{"compound": "VN (vanadium nitride)", "space_group": "No. 187", "system": "vacancy-mediated migration of Cu, occupying the V lattice site, associated with a missing V atom", "method": "optB86b-vdW on r2SCAN geometries", "remark": "not checked against measurements; a structure wasn't relaxed in its final electronic state; activation energies built on it missed their lab check", "in-plane migration barrier, (001) plane [eV]": 2.33, "upper bound on the 3D migration barrier [eV]": 3.05, "energy of the highest solute–vacancy exchange transition state above the lowest-energy solute–vacancy pair [eV]": 1.30}
{"compound": "Si0.5Ge0.5(100)-(2×1) with one Cl per dimer atom", "system": "etch step (*Si)SiCl3 → *SiCl + SiCl2(g) (SiCl2 leaving; once the site has reacted with 2 Cl2), in-plane supercell area: 1.22 nm2", "method": "r2SCAN+rVV10", "remark": "includes the strain of a crowded layer; one random arrangement of the alloy", "d(Si–Cl) of the new bond in the product [Å]": 2.09}
{"compound": "Al adatom on the terminating Al layer of C2/m-phase CuAl(11-1)", "system": "outermost atoms shifted to the lowest minimum found at (1×1) periodicity, cell choice β = 125°", "method": "RPBE + transition-state theory with r2SCAN vibrations", "remark": "the same calculation in r2SCAN missed its lab check on pure metals' adatoms; its lowest form is Al vacancy plus 2 × Al adatom; a lower form of the defect may exist; this form of the face wouldn't be stable in equilibrium; the path runs obliquely to this direction", "log10[D_d (cm²/s)] across [1-10] at T = 300 °C": -7.5}
{"compound": "surface reaction Al(CH3)3F* + TaF4* ⟶ Al(CH3)2F* + Ta(CH3)F4* on the Al-terminated Al3Ta(110) slab", "method": "rev-vdW-DF2", "remark": "this method missed its lab check; the saddle is only one stage's, and another may be higher; DFT didn't follow the whole path", "activation barrier with respect to the separately adsorbed reactants [eV]": 0.48}
{"compound": "additional gallium atom in an a-C:H matrix with 36 atomic percent hydrogen", "system": "mean over the most stable site of each cell", "method": "r2SCAN+rVV10 on r2SCAN geometries", "remark": "not checked against measurements; the glass is a bond-switching model; charge or spin leaves the guest in some cells", "ε(+1/0) − E_v [eV]": 0.49}
{"compound": "Cu(111) (clean surface)", "system": "reaction MoCl5 → MoCl4* + Cl* at a full inhibitor layer of acetic acid (bound by AcOH → C2H3O2* + ½ H2; 6.7 per nm²), 1.48 nm² periodic slab model", "method": "r2SCAN+rVV10", "remark": "the inhibitors move aside, over an unknown barrier", "QTAIM charge of the reacting Cu atom at the transition state [e]": 0.17, "QTAIM charge of the reacting Mo atom at the transition state [e]": 2.05, "QTAIM charge of the reacting Cl atom at the transition state [e]": -0.62}
{"compound": "Nb(CH3)2* → Nb(CH2)(CH3)* + H* on the Si-terminated NbSi2(10-12) surface", "method": "r2SCAN+rVV10//rev-vdW-DF2", "remark": "the same calculation in rev-vdW-DF2 missed its lab check; a bond is so stretched that an adsorbate may be little more than its pieces", "forward activation barrier from the adsorbed reactant [eV]": 0.95}
{"compound": "Cl at the coincidence interface of Mo(110) with Ti-terminated TiN(111)", "system": "one solute atom per 0.98 nm², matched at 14:13 surface cells, rotated by 0.8°, TiN strained by 0.2% and -2.7%", "method": "RPBE", "remark": "the same calculation in r2SCAN missed its lab check; an idealized interface, with no sites tried inside the TiN", "Rice-Wang ΔW_sep per solute, solute retained on the cleaved Mo surface (< 0 embrittling) [eV]": -4.54}
{"compound": "layered hexagonal Al0.75Sc0.25N doped with 8.33 cat% Ga, held flat", "system": "Al32Sc12Ga4N48 SQS supercell, one configuration, coherent with wurtzite (0001) at -3% biaxial strain", "method": "HSE06 on r2SCAN+rVV10 geometries", "remark": "not checked against measurements", "anion-aligned VBM shift from the wurtzite film [eV]": 1.45, "CBM relative to the wurtzite film's CBM (anion-aligned) [eV]": -0.29}
{"compound": "α-cristobalite SiO2(101) with 4.9 single silanols per nm²", "system": "Hf atom (in C6H15HfO3; bonded to 3 O, and to 2 O of the surface) of the adsorbed product of the step O-Hf(OiPr)3* + H2O → O-Hf(OH)(OiPr)2* + iPrOH (earlier: Hf(OiPr)4 monomer binds at O-H and loses OiPr as iPrOH), coverage 0.61 per nm²", "method": "HSE06 ΔSCF on r2SCAN+rVV10 geometries", "remark": "its lab check passed, but had no case like this; its calibration, in a metal, may not carry over; the product may have lower forms; less sure for a transition metal in a compound", "Hf 4f7/2 binding energy (referenced to the vacuum level of the adsorbate-free surface, calibrated to one measured line) [eV]": 22.26}
{"compound": "Si at the W(001)/TiN(001) coincidence interface", "system": "area per solute 0.80 nm², supercell with 8:9 surface cells, rotation angle 45°, in-plane strains in TiN of -0.2% and -0.2%", "method": "RPBE", "remark": "the same calculation in r2SCAN missed its lab check; an idealized interface, with no sites tried inside the TiN", "change in Griffith work of interfacial separation per solute atom (Rice-Wang, negative if embrittling), solute on the TiN fracture surface [eV]": 2.14}
{"compound": "gas-phase reaction MoCl5 + SiH3OSiOSiH3 → Mo(SiCl(OSiH3)2)Cl4", "system": "second reactant: a molecular model of a twofold Si, which is a silylene; surface modeled: silica", "method": "r2SCAN-D4//ωB97X-D3(BJ)", "remark": "not checked against measurements; the new group bends back onto the metal, which a surface may not allow", "Δ_rH(298 K) [kJ/mol]": -216.0}
{"compound": "4H-silicon carbide", "system": "Cl-for-C substitution, 4H polytype, charge 0, spin 1/2, on the hexagonal site of C, about Cs symmetry, nucleus: C with 4 Si at 1.83 to 1.91 Å, 1.83 Å from the atom with the most spin, mean of 2 alike", "method": "r2SCAN on HSE06 geometries", "Voronoi spin population of the atom [electrons]": 0.032}
{"compound": "one extra La atom in organosilicate glass (SiCOH) with a 1:1 methyl:Si ratio", "system": "q = +1, average of the lowest-energy sites of the cells", "method": "DFT (r2SCAN)", "remark": "this method missed its lab check; the glass is a bond-switching model", "nearest-neighbour distance from La [Å]": 2.16}
{"compound": "an isolated pair of neutral Sr and Os atoms", "system": "lowest electronic state found, spin-unrestricted", "method": "scalar-relativistic Hartree-Fock", "remark": "unlike r2SCAN's", "2M_S at R = 2.2 Å": 4}
{"compound": "thermal ALD of Rh on Rh(111) from Rh(MeCp)(chd), then CH3OH", "system": "doses: 10 Pa for 2 s then 100 Pa for 10 s, with 5 s purges, chd: 1,3-cyclohexadiene", "method": "a mean-field microkinetic model on r2SCAN+rVV10//rev-vdW-DF2 (worse than guessing on published processes)", "remark": "this model missed its lab check; the model has no sink for the precursor's carbon, so any that stays limits growth; the slab's lower magnetic state isn't used; no growth of Rh, with solid C favoured; that may be false, as this functional puts deposition too far uphill", "net per-cycle Rh growth at 100 °C [atoms/nm²]": 0.00, "net per-cycle Rh growth at 200 °C [atoms/nm²]": 0.00, "net per-cycle Rh growth at 300 °C [atoms/nm²]": 0.00, "net per-cycle Rh growth at 400 °C [atoms/nm²]": 0.00}
{"compound": "aqueous-phase reaction of HF2⁻ with Ge(GeH3)2(OH)-GeH3 (Ge cluster model) that breaks the Ge-Ge bond", "system": "3 additional explicit water molecules, 1 M etchant, direct pathway without adduct formation", "method": "ωB97M-V/SMD//B3LYP-D4", "remark": "this method missed its lab check; ωB97M-V's barriers for Ge and SiGe are far above those from measured etch rates", "maximum Gibbs energy rise from the reactants or any minimum to a later transition state at 25 °C [kJ/mol]": 135.3, "per-bond log10 TST rate (rate in s⁻¹) for 1 M etchant at T = 25 °C": -10.9, "log_10 of the per-bond second-order Eyring rate constant (M⁻¹ s⁻¹) at 25 °C in the dilute limit": -10.9}
{"compound": "OH on S's site in free-standing monolayer 1T-HfS2", "method": "hybrid DFT (HSE06)", "remark": "a shallow level, mostly set by the cell's size; depends on the cell's size; such values missed their lab check", "ε(+1/0) − E_v [eV]": 1.93, "E_c − ε(+1/0) [eV]": 0.25, "CTL (+1/0) w.r.t. vacuum [eV]": -5.13}
{"compound": "NH3 adsorbate on non-crystalline HfO2 with an areal density of 6.7 OH groups per nm²", "system": "associative (non-dissociative) adsorption at 0.84 nm⁻²", "method": "RPBE-D3//r2SCAN+rVV10", "remark": "not checked against measurements; one small patch, and a learned potential made the glass", "adsorption energy (negative if bound) [eV]": -0.90}
{"compound": "gaseous MoCp(CO)2(NO)", "system": "name: dicarbonyl(cyclopentadienyl)(nitrosyl)molybdenum", "method": "PBE0-D3(BJ)//ωB97X-D3(BJ)", "remark": "not checked against measurements; the double hybrid and the other functionals disagree", "VIE [eV]": 7.83, "AIE [eV]": 7.59}
{"compound": "Mo(110) (clean surface)", "system": "MoO2Cl2 adsorbed on a full inhibitor layer of ethanol (bound by EtOH → C2H5O* + ½ H2; 5.9 per nm²), less one molecule per cell,, 1.54 nm² periodic slab model", "method": "optB88-vdW//r2SCAN+rVV10", "remark": "not checked against measurements; the reference layer relaxed to a lower form", "E_ads of the molecule (negative = bound) [eV]": -3.86}
{"compound": "amorphous Si3N4 with 4.3 NH2 and 4.3 NH per nm²", "system": "reaction Mo(C6H6)2 → Mo(C6H6)* + C6H6 at a full inhibitor layer of acetic acid (bound by AcOH + NH2* → C2H3O2* + NH3; 4.3 per nm²), 1.16 nm² cell, gas at 10 Pa", "method": "transition-state theory on r2SCAN+rVV10", "remark": "not checked against measurements; a structure isn't fully relaxed; from a constrained structure, not a true saddle; its edge-sharing tetrahedra may be unusually reactive; one patch of a glass that a learned potential made; the slab has a lower form; the true top may be higher; with estimated vibrations", "lg of the reactive collision probability at the surface at 250 °C": -13.1}
{"compound": "a single Zn adatom on graphene", "method": "transition-state theory on PBEsol", "remark": "the same calculation in r2SCAN+rVV10 missed its lab check on barriers; the prefactor is assumed, and may be tenfold off; only a scale, as the barrier is under 3 kT", "hop frequency per pathway in the easiest direction at 25 °C [s⁻¹]": 4.7e+12, "hop frequency per pathway in the easiest direction at 100 °C [s⁻¹]": 6.3e+12, "hop frequency per pathway in the easiest direction at 250 °C [s⁻¹]": 9.3e+12, "hop frequency per pathway in the easiest direction at 400 °C [s⁻¹]": 1.2e+13}
{"compound": "5-layer stack of WS2 in AbA CaC AcA CaC AcA stacking", "system": "site order: bottom to top, uppercase = anion", "method": "optB86b-vdW", "remark": "not checked against measurements", "average electrostatic potential at the atoms of layer 2 relative to those of layer 1 (layers numbered from the bottom) [mV]": 63.6, "average electrostatic potential at the atoms of layer 3 relative to those of layer 2 (layers numbered from the bottom) [mV]": -0.1, "average electrostatic potential at the atoms of layer 4 relative to those of layer 3 (layers numbered from the bottom) [mV]": -0.1, "average electrostatic potential at the atoms of layer 5 relative to those of layer 4 (layers numbered from the bottom) [mV]": -7.1}
{"compound": "Ir(111) surface with a 1/4 ML (2×2) oxygen overlayer in fcc hollow sites", "system": "surface Ir atom (bonded to 9 Ir, and to Cl of the adsorbate; 1.2 Å below the adsorbate-free surface's top heavy atom; one of 3 alike) beside reacted Si2Cl6 (split into Cl2Si (on Ir and O), Cl3OSi (with O from the slab, on Ir) and Cl (on Ir)), areal coverage of 0.98 per square nanometer", "method": "r2SCAN+rVV10", "remark": "other products may be lower", "min. Ir-Ir bond distance [Å]": 2.69, "longest Ir–Ir bond [Å]": 2.76, "interatomic distance of the Ir-Cl bond (substrate to adsorbate) [Å]": 2.45}
{"compound": "gas-phase dissociative electron attachment e⁻ + Ru(PMe3) → Ru⁻ + PMe3", "method": "ωB97M-V//ωB97X-D3(BJ)", "remark": "not checked against measurements; an atom's spin-orbit lowering may be too small", "thermodynamic threshold (T = 0 K) [eV]": 0.67}
{"compound": "In2O3 with an amorphous structure", "system": "O atom (of a hydroxyl; neighbours In at 2.23 Å (which has 6 O), In at 2.28 Å (6 O), In at 2.29 Å (6 O); H at 0.986 Å; 0.99 Å from the defect) at interstitial H (charge +1; as a hydroxyl; nearest metals In at 2.9 Å, In at 2.9 Å, In at 2.9 Å, In at 3.1 Å and In at 3.1 Å)", "method": "r2SCAN ΔSCF", "remark": "a learned potential made the glass; without the cell's charged background, about 0.2 eV higher per unit of positive charge", "O 1s core-level binding energy shift relative to the O average in the defect-free film [eV]": 1.87}
{"compound": "2-atom Cu cluster on Ru(0001), with a full layer of H in fcc hollows", "system": "most stable structure located, not reacted with the substrate", "method": "r2SCAN+rVV10", "remark": "this method missed its lab check; rests on an intact structure that is metastable against reacting with the surface", "average adatom–adatom binding energy per atom of the cluster, isolated-adatom reference (positive = attractive) [eV]": 0.18, "detachment energy of one atom to an isolated adatom [eV]": 0.36, "E_f/atom, referenced to the bulk metal [eV]": 1.14, "energy released per atom on forming the adsorbed cluster from free gas-phase atoms (positive if exothermic) [eV]": 2.99}
{"compound": "dissociation step SiCl2CH3(a) → CH3(a) + SiCl2(a) on the Si-terminated C49-TiSi2(021) slab (bulk cell with a < c < b)", "method": "optB88-vdW//rev-vdW-DF2", "remark": "not checked against measurements", "ΔE_rxn (species adsorbed separately) [eV]": -0.13}
{"compound": "the reaction Zr(CH3)* → Zr(CH2)* + H* on Si-terminated ZrSi2(021) (axes c < a < b)", "method": "optB88-vdW//rev-vdW-DF2", "remark": "this method puts whole depositions too far uphill", "ΔE_rxn (species adsorbed separately) [eV]": -0.01}
{"compound": "InGaZnO4", "space_group": "P2/m", "system": "W on In's site next to a vacancy of Ga, with its cations ordered, in its lowest form at each charge", "method": "HSEsol", "remark": "the supercell may bias an open shell's anisotropy; not checked against measurements", "biaxial strain coefficient of the formation energy ((001) plane, tensile strain positive) in charge state +1, Fermi energy at the valence-band maximum [meV/%]": 26, "rate of change of formation energy with axial tensile strain, stress applied along [100] only, charge +1, electron chemical potential at the valence band maximum [meV/%]": 3}
{"compound": "surface reaction CH3NH2_ads → CH3_ads + NH2_ads on Al3Ti(110), Al termination", "method": "r2SCAN+rVV10//rev-vdW-DF2", "remark": "not checked against measurements", "ΔE_rxn (species adsorbed separately) [eV]": -0.56}